DFT results

gas-phase reaction Ru(allyl)2(CO)2 + NH3 → Ru(allyl)(NH2)(CO)2 + propene | transition-state theory on PBE0-D3(BJ) (remark: not checked against measurements; the saddle lies below the separated products; the barrier from the reactants' complex may be much higher) | log10(k′/s⁻¹), with k′ the pseudo-first-order rate constant at 100 Pa co-reactant and 200 °C -4.8 | log10(k′/s⁻¹), with k′ the pseudo-first-order rate constant at 100 Pa co-reactant and 300 °C -3.5 | log10(k′/s⁻¹), with k′ the pseudo-first-order rate constant at 100 Pa co-reactant and 400 °C -2.7
gas-phase reaction SiH3(NMe2) + H2O → SiH2(NMe2)(OH) + H2 | transition-state theory on PBE0-D3(BJ) (remark: not checked against measurements; the barrier from the reactants' complex may be much higher) | log10(k′/s⁻¹), with k′ the pseudo-first-order rate constant at 100 Pa co-reactant and 200 °C -11.0 | log10(k′/s⁻¹), with k′ the pseudo-first-order rate constant at 100 Pa co-reactant and 300 °C -8.8 | log10(k′/s⁻¹), with k′ the pseudo-first-order rate constant at 100 Pa co-reactant and 400 °C -7.1
gas-phase reaction Ge(dmamp)2 + H2O → Ge(OH)(dmamp) + Hdmamp, dmamp: 1-dimethylamino-2-methyl-2-propoxo | transition-state theory on ωB97M-V//PBE0-D3(BJ) (remark: not checked against measurements; the barrier from the reactants' complex may be much higher) | log10(k′/s⁻¹), with k′ the pseudo-first-order rate constant at 100 Pa co-reactant and 200 °C -4.6 | log10(k′/s⁻¹), with k′ the pseudo-first-order rate constant at 100 Pa co-reactant and 300 °C -3.5 | log10(k′/s⁻¹), with k′ the pseudo-first-order rate constant at 100 Pa co-reactant and 400 °C -2.7
gas-phase reaction SiH2(NMe2)2 + H2O → SiH2(NMe2)(OH) + HNMe2 | transition-state theory on PBE0-D3(BJ) (remark: not checked against measurements; the barrier from the reactants' complex may be much higher) | log10(k′/s⁻¹), with k′ the pseudo-first-order rate constant at 100 Pa co-reactant and 200 °C -4.4 | log10(k′/s⁻¹), with k′ the pseudo-first-order rate constant at 100 Pa co-reactant and 300 °C -3.2 | log10(k′/s⁻¹), with k′ the pseudo-first-order rate constant at 100 Pa co-reactant and 400 °C -2.4
gas-phase reaction Rh(Me-amd)3 + H2 → RhH(Me-amd)2 + HMe-amd, Me-amd: N,N'-dimethylacetamidinato | transition-state theory on ωB97M-V//PBE0-D3(BJ) (remark: not checked against measurements; oxidative addition wasn't searched) | log10(k′/s⁻¹), with k′ the pseudo-first-order rate constant at 100 Pa co-reactant and 200 °C -6.2 | log10(k′/s⁻¹), with k′ the pseudo-first-order rate constant at 100 Pa co-reactant and 300 °C -4.4 | log10(k′/s⁻¹), with k′ the pseudo-first-order rate constant at 100 Pa co-reactant and 400 °C -3.1
the gas-phase reaction Sb(NEtMe)3 + NH3 → Sb(NH2)(NEtMe)2 + HNEtMe | transition-state theory on r2SCAN-D4//PBE0-D3(BJ) (remark: not checked against measurements; the barrier from the reactants' complex may be much higher) | log10(k′/s⁻¹), with k′ the pseudo-first-order rate constant at 100 Pa co-reactant and 200 °C -5.2 | log10(k′/s⁻¹), with k′ the pseudo-first-order rate constant at 100 Pa co-reactant and 300 °C -3.9 | log10(k′/s⁻¹), with k′ the pseudo-first-order rate constant at 100 Pa co-reactant and 400 °C -3.0
gas-phase reaction InMe2(OiPr) + H2O → InMe(OH)(OiPr) + CH4 | transition-state theory on r2SCAN-D4//PBE0-D3(BJ) (remark: not checked against measurements; the barrier from the reactants' complex may be much higher) | log10(k′/s⁻¹), with k′ the pseudo-first-order rate constant at 100 Pa co-reactant and 200 °C -2.5 | log10(k′/s⁻¹), with k′ the pseudo-first-order rate constant at 100 Pa co-reactant and 300 °C -1.7 | log10(k′/s⁻¹), with k′ the pseudo-first-order rate constant at 100 Pa co-reactant and 400 °C -1.1
gas-phase reaction WCl6 + HF → WFCl5 + HCl | transition-state theory on PBE0-D3(BJ) (remark: not checked against measurements; the barrier from the reactants' complex may be much higher) | log10(k′/s⁻¹), with k′ the pseudo-first-order rate constant at 100 Pa co-reactant and 200 °C -6.5 | log10(k′/s⁻¹), with k′ the pseudo-first-order rate constant at 100 Pa co-reactant and 300 °C -4.8 | log10(k′/s⁻¹), with k′ the pseudo-first-order rate constant at 100 Pa co-reactant and 400 °C -3.5
gas-phase reaction BCl3 + H2S → BCl2(SH) + HCl | transition-state theory on r2SCAN-D4//PBE0-D3(BJ) (remark: not checked against measurements; the barrier from the reactants' complex may be much higher) | log10(k′/s⁻¹), with k′ the pseudo-first-order rate constant at 100 Pa co-reactant and 200 °C -4.7 | log10(k′/s⁻¹), with k′ the pseudo-first-order rate constant at 100 Pa co-reactant and 300 °C -3.4 | log10(k′/s⁻¹), with k′ the pseudo-first-order rate constant at 100 Pa co-reactant and 400 °C -2.3
gas-phase reaction Zn(NEtMe)2 + NH3 → Zn(NH2)(NEtMe) + HNEtMe | transition-state theory on r2SCAN-D4//PBE0-D3(BJ) (remark: not checked against measurements; the saddle lies below the separated products; the barrier from the reactants' complex may be much higher) | log10(k′/s⁻¹), with k′ the pseudo-first-order rate constant at 100 Pa co-reactant and 200 °C 2.5 | log10(k′/s⁻¹), with k′ the pseudo-first-order rate constant at 100 Pa co-reactant and 300 °C 2.5 | log10(k′/s⁻¹), with k′ the pseudo-first-order rate constant at 100 Pa co-reactant and 400 °C 2.5
the gas-phase reaction Ti(NMe2)4 + H2O → Ti(NMe2)3(OH) + HNMe2 | transition-state theory on PBE0-D3(BJ) (remark: not checked against measurements; the barrier from the reactants' complex may be much higher) | log10(k′/s⁻¹), with k′ the pseudo-first-order rate constant at 100 Pa co-reactant and 200 °C 1.6 | log10(k′/s⁻¹), with k′ the pseudo-first-order rate constant at 100 Pa co-reactant and 300 °C 1.7 | log10(k′/s⁻¹), with k′ the pseudo-first-order rate constant at 100 Pa co-reactant and 400 °C 1.8
the gas-phase reaction MoOBr3 + H2 → Mo(O)HBr2 + HBr | transition-state theory on PBE0-D3(BJ) (remark: not checked against measurements) | log10(k′/s⁻¹), with k′ the pseudo-first-order rate constant at 100 Pa co-reactant and 200 °C -6.9 | log10(k′/s⁻¹), with k′ the pseudo-first-order rate constant at 100 Pa co-reactant and 300 °C -5.0 | log10(k′/s⁻¹), with k′ the pseudo-first-order rate constant at 100 Pa co-reactant and 400 °C -3.6
gas-phase reaction SnCl4 + HF → SnFCl3 + HCl | transition-state theory on PBE0-D3(BJ) (remark: not checked against measurements; the barrier from the reactants' complex may be much higher) | log10(k′/s⁻¹), with k′ the pseudo-first-order rate constant at 100 Pa co-reactant and 200 °C -2.9 | log10(k′/s⁻¹), with k′ the pseudo-first-order rate constant at 100 Pa co-reactant and 300 °C -1.8 | log10(k′/s⁻¹), with k′ the pseudo-first-order rate constant at 100 Pa co-reactant and 400 °C -1.0
gas-phase reaction ZrCp(NMe2)3 + H2O → Zr(NMe2)3(OH) + CpH | transition-state theory on CCSD(T)//PBE0-D3(BJ) (remark: not checked against measurements; the barrier from the reactants' complex may be much higher) | log10(k′/s⁻¹), with k′ the pseudo-first-order rate constant at 100 Pa co-reactant and 200 °C -7.1 | log10(k′/s⁻¹), with k′ the pseudo-first-order rate constant at 100 Pa co-reactant and 300 °C -5.4 | log10(k′/s⁻¹), with k′ the pseudo-first-order rate constant at 100 Pa co-reactant and 400 °C -4.3
gas-phase reaction SiH(NMe2)3 + NH3 → Si(NH2)(NMe2)3 + H2 | transition-state theory on ωB97M(2)//PBE0-D3(BJ) (remark: not checked against measurements; the barrier from the reactants' complex may be much higher) | log10(k′/s⁻¹), with k′ the pseudo-first-order rate constant at 100 Pa co-reactant and 200 °C -17.4 | log10(k′/s⁻¹), with k′ the pseudo-first-order rate constant at 100 Pa co-reactant and 300 °C -14.0 | log10(k′/s⁻¹), with k′ the pseudo-first-order rate constant at 100 Pa co-reactant and 400 °C -11.6
gas-phase reaction In(NMe2)3 + NH3 → In(NH2)(NMe2)2 + HNMe2 | transition-state theory on ωB97M(2)//PBE0-D3(BJ) (remark: not checked against measurements; the saddle lies below the separated products; the reactants first form a complex; the barrier from the reactants' complex may be much higher) | log10(k′/s⁻¹), with k′ the pseudo-first-order rate constant at 100 Pa co-reactant and 200 °C 4.0 | log10(k′/s⁻¹), with k′ the pseudo-first-order rate constant at 100 Pa co-reactant and 300 °C 3.8 | log10(k′/s⁻¹), with k′ the pseudo-first-order rate constant at 100 Pa co-reactant and 400 °C 3.6
gas-phase reaction Mo(NtBu)2(NMe2)2 + H2O → Mo(NtBu)2(NMe2)(OH) + HNMe2 | transition-state theory on ωB97M(2)//PBE0-D3(BJ) (remark: not checked against measurements; the barrier from the reactants' complex may be much higher) | log10(k′/s⁻¹), with k′ the pseudo-first-order rate constant at 100 Pa co-reactant and 200 °C 0.3 | log10(k′/s⁻¹), with k′ the pseudo-first-order rate constant at 100 Pa co-reactant and 300 °C 0.6 | log10(k′/s⁻¹), with k′ the pseudo-first-order rate constant at 100 Pa co-reactant and 400 °C 0.8
gas-phase reaction Si(nPr)Cl3 + H2O → Si(nPr)Cl2(OH) + HCl | transition-state theory on ωB97M(2)//PBE0-D3(BJ) (remark: not checked against measurements; the barrier from the reactants' complex may be much higher) | log10(k′/s⁻¹), with k′ the pseudo-first-order rate constant at 100 Pa co-reactant and 200 °C -7.1 | log10(k′/s⁻¹), with k′ the pseudo-first-order rate constant at 100 Pa co-reactant and 300 °C -5.5 | log10(k′/s⁻¹), with k′ the pseudo-first-order rate constant at 100 Pa co-reactant and 400 °C -4.4
gas-phase reaction Bi(OiPr)3 + H2O → Bi(OH)(OiPr)2 + iPrOH | transition-state theory on ωB97M(2)//PBE0-D3(BJ) (remark: not checked against measurements; the barrier from the reactants' complex may be much higher) | log10(k′/s⁻¹), with k′ the pseudo-first-order rate constant at 100 Pa co-reactant and 200 °C -0.1 | log10(k′/s⁻¹), with k′ the pseudo-first-order rate constant at 100 Pa co-reactant and 300 °C 0.3 | log10(k′/s⁻¹), with k′ the pseudo-first-order rate constant at 100 Pa co-reactant and 400 °C 0.7
gas-phase reaction Rh(acac)(chd) + H2 → RhH(chd) + Hacac, acac: acetylacetonato, chd: 1,3-cyclohexadiene | transition-state theory on r2SCAN-D4//PBE0-D3(BJ) (remark: not checked against measurements; the saddle lies below the separated products; oxidative addition wasn't searched) | log10(k′/s⁻¹), with k′ the pseudo-first-order rate constant at 100 Pa co-reactant and 200 °C -8.7 | log10(k′/s⁻¹), with k′ the pseudo-first-order rate constant at 100 Pa co-reactant and 300 °C -5.3 | log10(k′/s⁻¹), with k′ the pseudo-first-order rate constant at 100 Pa co-reactant and 400 °C -3.1
gas-phase reaction B(OMe)3 + HF → BF(OMe)2 + MeOH | transition-state theory on r2SCAN-D4//PBE0-D3(BJ) (remark: not checked against measurements; the barrier from the reactants' complex may be much higher) | log10(k′/s⁻¹), with k′ the pseudo-first-order rate constant at 100 Pa co-reactant and 200 °C -3.5 | log10(k′/s⁻¹), with k′ the pseudo-first-order rate constant at 100 Pa co-reactant and 300 °C -2.3 | log10(k′/s⁻¹), with k′ the pseudo-first-order rate constant at 100 Pa co-reactant and 400 °C -1.5
gas-phase reaction P(OEt)3 + NH3 → P(NH2)(OEt)2 + EtOH | transition-state theory on ωB97M-V//PBE0-D3(BJ) (remark: not checked against measurements; the barrier from the reactants' complex may be much higher) | log10(k′/s⁻¹), with k′ the pseudo-first-order rate constant at 100 Pa co-reactant and 200 °C -21.2 | log10(k′/s⁻¹), with k′ the pseudo-first-order rate constant at 100 Pa co-reactant and 300 °C -17.2 | log10(k′/s⁻¹), with k′ the pseudo-first-order rate constant at 100 Pa co-reactant and 400 °C -14.3
gas-phase reaction Te(iPr)2 + HF → Te(iPr)F + C3H8 | transition-state theory on r2SCAN-D4//PBE0-D3(BJ) (remark: not checked against measurements; the barrier from the reactants' complex may be much higher) | log10(k′/s⁻¹), with k′ the pseudo-first-order rate constant at 100 Pa co-reactant and 200 °C -17.1 | log10(k′/s⁻¹), with k′ the pseudo-first-order rate constant at 100 Pa co-reactant and 300 °C -13.5 | log10(k′/s⁻¹), with k′ the pseudo-first-order rate constant at 100 Pa co-reactant and 400 °C -10.9
gas-phase reaction Ta(NtBu)(NEt2)3 + H2O → Ta(NtBu)(NEt2)2(OH) + HNEt2 | transition-state theory on ωB97M-V//PBE0-D3(BJ) (remark: not checked against measurements; the reactants first form a complex; the barrier from the reactants' complex may be much higher) | log10(k′/s⁻¹), with k′ the pseudo-first-order rate constant at 100 Pa co-reactant and 200 °C 1.8 | log10(k′/s⁻¹), with k′ the pseudo-first-order rate constant at 100 Pa co-reactant and 300 °C 1.8 | log10(k′/s⁻¹), with k′ the pseudo-first-order rate constant at 100 Pa co-reactant and 400 °C 1.8